With PBEsol, we obtain for Al5IrNi3Pt(110) [No. 99] (8.2 Å thick film) a density of states within about 0.2 eV of the Fermi energy of 0.450 states/eV per atom.
Calculations on Ag4CoSc5(110) [No. 123] (9.2 Å thick film) with HSE06 yield a density of states within about 0.2 eV of the Fermi energy of 0.628 states/eV per atom, a spin polarization near EF of -1.76 % and a largest on-site spin moment of 1.783 Bohr magnetons.
Calculations on Ga3Y4Zn(100) [No. 44] (9.9 Å thick film) with BEEF-vdW yield a density of states within about 0.2 eV of the Fermi energy of 1.097 states/eV per atom.
Calculations on the (100) surface of Mo4Cr3 [I4/mmm] (7.5 Å film) with HISS yield a density of states within about 0.2 eV of the Fermi energy of 0.563 states/eV per atom.
Calculations on Sc3Se [No. 63] with r2SCAN yield a density of states within about 0.2 eV of the Fermi energy of 0.973 states/eV per atom.
Calculations on Al3Mo5(001) [No. 140] (4.4 Å thick film) with r2SCAN yield a density of states within about 0.2 eV of the Fermi energy of 0.845 states/eV per atom.
With HSE06, we obtain for the (100) surface of SrRhCoSi2 [I-4m2] (4.0 Å film) a density of states within about 0.2 eV of the Fermi energy of 0.513 states/eV per atom.
Calculations on AlHf2N MAX phase(11-20) (7.9 Å thick film) with HSE06 yield a density of states within about 0.2 eV of the Fermi energy of 0.396 states/eV per atom.
With optPBE-vdW, we obtain for Ag3Au2La3(10-10) [No. 189] (6.4 Å thick film) (remark: doubtful) a density of states within about 0.2 eV of the Fermi energy of 0.821 states/eV per atom.
Calculations on Ag4AuIn(010) [No. 65] (12.5 Å thick film) with LDA (remark: doubtful) yield a density of states within about 0.2 eV of the Fermi energy of 0.258 states/eV per atom.
With PBEsol, we obtain for CoPt(100) [No. 129] (10.7 Å thick film) a density of states within about 0.2 eV of the Fermi energy of 1.010 states/eV per atom, a spin polarization near EF of -45.75 % and a largest on-site spin moment of 2.011 Bohr magnetons.
With HSE06, we obtain for Co2Sc7Se2(010) [No. 44] (6.9 Å thick film) a density of states within about 0.2 eV of the Fermi energy of 0.770 states/eV per atom.
With vdW-DF-cx, we obtain for B6MgSc2(10-10) [No. 191] (18.6 Å thick film) a density of states within about 0.2 eV of the Fermi energy of 0.230 states/eV per atom.
With PBEsol, we obtain for Al2NiTa [No. 123] a density of states within about 0.2 eV of the Fermi energy of 0.455 states/eV per atom, an avg. Fermi velocity vF of 4.357 10⁵ m/s, a shear modulus (VRH average) of 86.80 GPa, an aggregate Young's modulus Y (VRH) of 222.6 GPa, a C11 of 298.9 GPa and a C12 of 92.52 GPa.
Calculations on the (100) surface of Pd8SbP2 [C2/m] (3.5 Å film) with v2-sregTM yield a density of states within about 0.2 eV of the Fermi energy of 0.798 states/eV per atom.
With r2SCAN+D3(BJ)+SOC, we obtain for the (10-10) surface of Y4PdAg2Ga [R-3m] (5.8 Å film) a density of states within about 0.2 eV of the Fermi energy of 0.827 states/eV per atom.
With r2SCAN, we obtain for F6Hg2TlW [No. 71] a density of states within about 0.2 eV of the Fermi energy of 1.553 states/eV per atom.
With HSE06, we obtain for the (10-10) surface of TiPdIn [P63/mmc] (8.0 Å film) (remark: doubtful) a density of states within about 0.2 eV of the Fermi energy of 0.766 states/eV per atom.
With HLE17, we obtain for PdPt(11-20) [No. 187] (12.2 Å thick film) (remark: doubtful) a density of states within about 0.2 eV of the Fermi energy of 1.879 states/eV per atom.
Calculations on a (110)-oriented film of BaGaPd (film thickness ~10 Å, plane indexed on the ordered lattice, Ca replacing the outermost Ba atoms) with WC yield a density of states within about 0.2 eV of the Fermi energy of 0.602 states/eV per atom.
With PBEsol, we obtain for SiTi(010) [No. 65] (10.3 Å thick film) a density of states within about 0.2 eV of the Fermi energy of 0.740 states/eV per atom.
With r2SCAN+SOC, we obtain for the (100) surface of HfZrCN [I-4m2] (9.2 Å film) a density of states within about 0.2 eV of the Fermi energy of 0.158 states/eV per atom.
With HSE06, we obtain for Mn2SSe2 [R-3m] a density of states within about 0.2 eV of the Fermi energy of 0.245 states/eV per atom, a spin polarization near EF of 100 % and a largest on-site spin moment of 4.245 Bohr magnetons.
With r2SCAN, we obtain for CHf2Tl MAX phase(10-10) (8.6 Å thick film) a density of states within about 0.2 eV of the Fermi energy of 0.488 states/eV per atom.
With r2SCAN, we obtain for AgW7 [No. 65] a density of states within about 0.2 eV of the Fermi energy of 0.455 states/eV per atom.
Calculations on Ru2W(001) [No. 141] (11.7 Å thick film) with WC yield a density of states within about 0.2 eV of the Fermi energy of 0.895 states/eV per atom.
With PBEsol, we obtain for Al2Au6Cu(001) [No. 69] (18.6 Å thick film) a density of states within about 0.2 eV of the Fermi energy of 0.288 states/eV per atom.
With BEEF-vdW, we obtain for YNiAl4Ge2 [R-3m] a density of states within about 0.2 eV of the Fermi energy of 0.197 states/eV per atom.
With PBEsol, we obtain for Cu5Pd4(110) [No. 139] (17.0 Å thick film) a density of states within about 0.2 eV of the Fermi energy of 0.597 states/eV per atom.
Calculations on Au6CrPd5(001) [No. 71] (11.9 Å thick film) with r2SCAN (remark: not the ground state) yield a density of states within about 0.2 eV of the Fermi energy of 0.626 states/eV per atom, a spin polarization near EF of 25.14 % and a largest on-site spin moment of 3.727 Bohr magnetons.
With HSE12, we obtain for Al3MoTi2(100) [No. 65] (6.1 Å thick film) a density of states within about 0.2 eV of the Fermi energy of 0.344 states/eV per atom.
With r2SCAN, we obtain for the (110) surface of Pt2PdCu3 [P4/mmm] (5.8 Å film) a density of states within about 0.2 eV of the Fermi energy of 0.839 states/eV per atom.